Simulation summary

[DD-RSH-CAM] ordered Hf0.5Zr0.5O2 in P-1, W interstitial, ordered phase of the alloy (remark: a lower state may be missing; this method missed its lab check on levels): emission linewidth at 300 K for electron capture by the +4 charge state = 0.65 eV
[r²SCAN] Cl at the Σ3 symmetric tilt boundary with (111) boundary plane and [1-10] tilt axis in fcc Cu, ground-state solute position, one solute per 0.66 nm² of boundary: shortest Cl-Cu distance from the solute = 2.58 angstrom, net Bader charge of the Cl solute = -0.60 e, Voronoi cell volume of the Cl solute = 12.6 Å^3
[r²SCAN] amorphous In-Ga-Zn oxide (In:Ga:Zn = 1:2:1), In atom (neighbours O at 2.09, 2.13, 2.15, 2.21, 2.28 and 2.41 Å; nearest metal Ga at 3.15 Å; 5.06 Å from the defect) at an O vacancy (charge +1; the missing O was bonded to 2 Ga and 1 Zn; nearest metals Ga at 1.7 Å, Zn at 2.0 Å, Ga at 2.6 Å, Zn at 3.4 Å and Ga at 3.5 Å) (remark: a learned potential made the glass; this form is never the stable one in HSE06): site-projected s spin magnetisation (PAW sphere) = 0.001 electrons, p-orbital spin population in the atom's PAW sphere = 0.001 electrons, d contribution to the atomic spin moment inside the PAW sphere = 0.001 electrons
[ωB97M-V//ωB97X-D3(BJ)] gas-phase dissociative electron attachment e⁻ + SiH3(iBu) → SiH2(iBu)⁻ + H (remark: not checked against measurements): thermochemical threshold Eth(0 K) = 2.64 eV
[LDA] polar orthorhombic (space group No. 29) Hf0.5Zr0.5O2 co-substituted with Gd (12.5% of cation sites) and Ge (6.25% of cation sites) plus compensating O-site vacancies (3.12% of O sites), σ = 0, single SQS configuration, Hf13Zr13Gd4Ge2O62 (remark: not checked against measurements): mean electronic dielectric constant = 5.14
[ωB97M-V without VV10//ωB97X-D3(BJ)] gaseous InMe2(iBu), name: isobutyldimethylindium: dipole moment = 0.42 D
[PBEsol] C1 W1 in P-6m2, WC-type crystal, [1-100] shear loading on (0001), cell otherwise free to relax: true shear stress τ at γ = 15.7% = 36.9 GPa, true shear stress τ at γ = 17.5% = 36.1 GPa, true shear stress τ at γ = 21% = 32.5 GPa
[PBEsol + Landauer transport] Mg on the Si site at the (110) twin boundary in MnP-type NiSi, segregant areal density 2.94 nm^-2 (remark: the same calculation in r2SCAN missed its lab check on pure metals' clean boundaries; may not be converged): ΔγGB (specific resistance change from the clean GB) = 0.42 fΩ m², specific resistance (resistance × area) = 1.56 fΩ m², average electron reflection coefficient = 49.1 %, Landauer conductance per unit area = 0.3138 ×10¹⁵ S/m²
[r²SCAN] a-InGaZnO (In:Ga:Zn = 1:3:2), O atom (bonded to 2 Ga and 2 Zn; 3.55 Å from the defect) at an O vacancy holding one H (charge -1; as H on metal; the missing O was bonded to 2 In and 1 Ga; nearest metals Ga at 1.8 Å, In at 1.8 Å, In at 2.0 Å, Ga at 3.2 Å and Ga at 3.2 Å) (remark: such values missed their lab check; a learned potential made the glass; it may ionize in a larger cell; metals trap two of the electrons, and in HSE06 such forms are almost never as stable as charge +1): ¹⁷O QCC (C_Q) = -2.10 MHz, electric field gradient asymmetry parameter = 0.45
[r2SCAN+rVV10] amorphous Al2O3 with 7.2 OH/nm², WF6 adsorbed on a full inhibitor layer of acetic acid (bound by AcOH + OH* → C2H3O2* + H2O; 5.4 per nm²), 1.11 nm² of surface per supercell (remark: one patch of a glass that a learned potential made; the reference layer relaxed to a lower form; the slab has a lower form): minimum interatomic distance between W of the adsorbed molecule and O of the inhibitor layer = 2.22 angstrom, z(W, precursor) − z(top heavy atom, undisturbed layer) = 1.4 angstrom, net QTAIM (Bader) charge of the adsorbed species = -0.18 e
[harmonic transition-state theory on optB88-vdW//rev-vdW-DF2] CHCHCC_ads → CHCCC_ads + H_ads on aluminum-terminated Al3Ta(110) (remark: the same calculation in rev-vdW-DF2 missed its lab check on barriers; the surface itself rearranges): base-10 logarithm of the forward reaction rate constant in s⁻¹ at 200 °C = -6.9, base-10 logarithm of the forward reaction rate constant in s⁻¹ at 300 °C = -3.4, base-10 logarithm of the forward reaction rate constant in s⁻¹ at 400 °C = -1.0, 300 °C reverse rate constant per site at unit coverages, log10(k/s⁻¹) = 6.7
[RPBE//r2SCAN+rVV10] Si(110):H, reaction BCl3(g) + H* → BCl2* + HCl(g) (exchange with a surface group; the two bonds swap partners) at a surface Si atom, slab model with a 1.25 nm² lateral cell (remark: not checked against measurements): activation barrier from the adsorbed state = 2.20 eV, ETS relative to separated reactants = 2.34 eV, reverse barrier from the adsorbed products = 1.16 eV, ΔE‡_overall, largest rise from any state to a subsequent one, desorption step included = 2.34 eV
[HSE06 ΔSCF on r2SCAN+rVV10 geometries] surface-hydroxylated m-ZrO2(-111) (4.5 OH_br/nm²), surface Zr atom (bonded to 8 O; 1.6 Å below the adsorbate-free surface's top heavy atom) beside reacted acetylacetone (enol) (split into C5H7O2 (on Zr) and H (on O)), adsorbed at an areal density of 0.75/nm² (remark: its lab check passed, but had no case like this; its calibration, in a metal, may not carry over; other products may be lower; less sure for a transition metal in a compound): EB(Zr 3d5/2) (adsorbate-free surface E_vac = 0, calibrated to one experimental line) = 186.47 eV
[rev-vdW-DF2//r2SCAN+rVV10] amorphous SiO2 with 4.1 OH/nm², reaction [C3H8Si]H* + RuO4 → [C3H8Si]ORuO2(OH)* at a full inhibitor layer of (dimethylamino)trimethylsilane (bound by SiMe3(NMe2) + H* → SiC3H9* + C2H7N; 2.8 per nm²), 1.45 nm² of surface per supercell (remark: not checked against measurements; one patch of a glass that a learned potential made; the slab has a lower form): adsorbed-product state energy with respect to the isolated reactants = -0.46 eV
[PBEsol] TiO2/SnO2 superlattice (rutile phase, (110) stacking), alternating 2 and 2 cation layers, zero stress, space group P-1, ideal rutile axes with a ≤ b (remark: not checked against measurements): unit-cell dimension a = 4.706 angstrom, b-axis lattice constant = 4.713 angstrom, c-axis length = 3.085 angstrom, V/f.u. = 34.20 Å^3, max. cell-angle deviation from 90° = 1.1 deg
[rev-vdW-DF2] SiHBr3 adsorbed on the Si-terminated TiSi(210) surface (b < c < a) (remark: some starts fell apart, so it may be short-lived): zero-point energy change on adsorption (ΔZPE) = -0.04 eV, Bader net charge Q_ads = -0.88 e, Δφ on adsorption at 0.97 nm² per adsorbate = 0.37 eV, highest adsorbate normal-mode frequency (harmonic approximation) = 1449 cm^-1
[HSE06] rutile TiO2 in P4_2/mnm, F incorporated on the O sublattice, 0 charge state, S = 1/2, symmetry close to Cs: total spin-up minus spin-down population of the F atoms = 0.02 electrons, total spin-up minus spin-down population of the O atoms = 0.04 electrons, total spin-up minus spin-down population of the Ti atoms = 0.94 electrons
[HSE06 on r2SCAN+rVV10 geometries] tetragonal (P42/nmc) HfO2 with Fe on 12.5% of the cation sites and compensating vacancies on 3.12% of the O sites, stress-free, one quasi-random Hf28Fe4O62 cell (remark: not checked against measurements; the tetragonal cell is distorted, and is tetragonal only on average): highest occupied level relative to that of the polar Pca2_1 phase, aligned at the anions = 0.02 eV, CBM relative to the polar Pca21 phase's CBM, anion-aligned = 0.03 eV
[rev-vdW-DF2] CH3CNHCH2/Rh(111) (remark: this method missed its lab check): formation energy referenced to gas-phase CH4, NH3 and H2 = 2.17 eV
[PBE0-D3(BJ)//ωB97X-D3(BJ)] gas-phase dissociative electron attachment e⁻ + EtCHO → CH2CHO + CH3⁻, parent molecule: propanal (remark: not checked against measurements): thermochemical threshold Eth(0 K) = 3.51 eV
[B2GP-PLYP-D3(BJ)//ωB97X-D3(BJ)] gas-phase dissociation ZnMe(OPh) → ZnMe + OPh (remark: not checked against measurements; spin-contaminated): BDE at 0 K = 3.38 eV
[scalar-relativistic r2SCAN] pair of neutral Ar and Ta atoms in vacuum, energetically lowest electronic state obtained: HOMO level at 1.3 Å separation = -3.50 eV, HOMO level at 1.4 Å separation = -3.46 eV, HOMO level at 1.5 Å separation = -3.50 eV, HOMO level at 1.6 Å separation = -3.49 eV, HOMO level at 1.8 Å separation = -3.70 eV, HOMO level at 2 Å separation = -3.92 eV
[harmonic transition-state theory on optB88-vdW//rev-vdW-DF2] RuCl2(CO)3(a) + H(a) → RuCl(CO)3(a) + HCl(a) on CsCl-type RuSi(110) (Ru/Si-terminated) (remark: the same calculation in rev-vdW-DF2 missed its lab check on barriers): 200 °C forward rate constant per site at unit coverages, log10(k/s⁻¹) = 3.5, 300 °C forward rate constant per site at unit coverages, log10(k/s⁻¹) = 5.2, 400 °C forward rate constant per site at unit coverages, log10(k/s⁻¹) = 6.4, 300 °C reverse rate constant per site at unit coverages, log10(k/s⁻¹) = 9.6
[ωB97M-V/SMD//B3LYP-D4 with no outer waters] aqueous [CrF5(OH)] complex, geometry: octahedral, multiplicity: 1: highest occupied molecular orbital (HOMO) energy = -13.710 eV, E(LUMO) (may correspond to a diffuse state) = -4.956 eV, Gibbs energy of solvation in a continuum solvent = -42.0 kJ/mol, dipole moment = 6.96 D